compound	system	functional	remark	result
clean Ru(0001) surface	surface Ru atom (bonded to 9 Ru, and to F of the adsorbate; level with the adsorbate-free surface's top heavy atom; one of 6 alike) beside reacted F2 (split into 2 × F (on Ru)), coverage 0.99 per nm²	r2SCAN+rVV10	other products may be lower	shortest bond length Ru-Ru 2.57 Å; longest bond length Ru-Ru 2.74 Å; bond length Ru-F (to the adsorbate) 2.25 Å
AsGaIn≡As• centre near the interface of Al₂O₃ on As-terminated In₀.₅Ga₀.₅As(001)	1.3 Å into the In0.5Ga0.5As from interface 1, the upper As-terminated (001) face of In0.5Ga0.5As against Al2O3, total charge 0, reaction: As-H → bare As + H in a nearby bond	RPBE	one path at one site in one model; the bonds that change differ from those named; a higher saddle may be missing; not checked against measurements	forward barrier 0.96 eV; reverse barrier 0.62 eV
OH-terminated amorphous HfO₂ (6.7 OH nm⁻²)	RuO4 adsorbed, 1.19 nm² cell	r2SCAN+rVV10	a structure isn't fully relaxed; one patch of a glass that a learned potential made	change in the cell's dipole moment on adsorption (positive if its positive end points outward) -0.08 e Å; zero-point correction to the adsorption energy 0.01 eV; harmonic entropy of adsorption (250 °C, 1 bar) -149 J/(mol K)
TiN(100) (clean surface)	reaction Ru(EtCp)(dmpd) → Ru(EtCp)* + dmpd* (Ru(EtCp)(dmpd) = (2,4-dimethylpentadienyl)(ethylcyclopentadienyl)ruthenium) at a full inhibitor layer of aniline (bound by aniline → C6H6N* + ½ H2; 4.5 per nm²), 1.78 nm² cell, gas at 10 Pa	transition-state theory on optB88-vdW//r2SCAN+rVV10	not checked against measurements; a surface atom is drawn up, over an unknown barrier; from a constrained structure, not a true saddle; its electronic state is in doubt; the final products' energy is unknown; with estimated vibrations	log10 of the net rate per site in s⁻¹, ignoring competing reactions (150 °C) -69.9; log10 of the net rate per site in s⁻¹, ignoring competing reactions (250 °C) -56.8; log10 of the net rate per site in s⁻¹, ignoring competing reactions (350 °C) -47.9